Simulation summary

ScGaO3 [R32] | SevenNet-l3i5 (machine-learned potential) (remark: without LO-TO splitting) | top zone-centre optical mode 630 cm-1
Ti4CN3 [Pm-3m] | PET-OMat-S (machine-learned potential) | Hill shear modulus 174.3 GPa | E_Hill 428.7 GPa | elastic tensor component C11 528.3 GPa | elastic tensor component C12 132.7 GPa | elastic tensor component C44 160.2 GPa | isotropic Poisson ratio (VRH) 0.230